First-principles data

Within r²SCAN+rVV10, acetic acid adsorbed on β-Si3N4(0001) with 6.0 Cl and 6.0 NH per nm² (not dissociated, surface concentration 0.67E14 cm-2) is found to have a Q_Bader(adsorbate), net of -0.01 e and a shift in the local vacuum level above the surface upon adsorption of -0.21 eV.
CH3N(CH)CH3 on θ-CuAl2(101), Al/Cu termination was studied in rev-vdW-DF2, where its adsorbate net charge from Bader charge analysis equals -1.14 e, its ΔΦ upon adsorption (1 adsorbate per 1.41 nm²) equals -0.58 eV and its largest harmonic frequency of the adsorbed species equals 3019 cm-1.
CH3CHI adsorbed on Ru(0001) precovered with 2.9 PF3 per nm² (1.02 nm² cell) was studied in rev-vdW-DF2 (remark: an adsorbed state may be short-lived), where its adsorbate net charge from Bader charge analysis equals 0.22 e, its ΔΦ_ads equals -0.63 eV and its largest harmonic frequency of the adsorbed species equals 3104 cm-1.
H2O adsorbed on Ir(211) precovered with 1.6 (MeCp) per nm² (1.82 nm² cell) was studied in rev-vdW-DF2, where its adsorbate net charge from Bader charge analysis equals 0.05 e, its ΔΦ_ads equals -0.05 eV and its largest harmonic frequency of the adsorbed species equals 3531 cm-1.